Simulation summary

According to r2SCAN+rVV10, CuMgNiCoSe₄ (P2₁/m) has an average volume per atom of 19.0 Å3/atom.
At the r2SCAN meta-GGA level, NiZn₂Al (P4mm) shows an average volume per atom of 13.1 Å3/atom.
At the GGA-PBEsol level, BeCr2N3 (Cmc21) shows an average volume per atom of 8.6 Å3/atom.
According to r2SCAN+U, CuTiO₃ (P1) has an average volume per atom of 10.2 Å3/atom.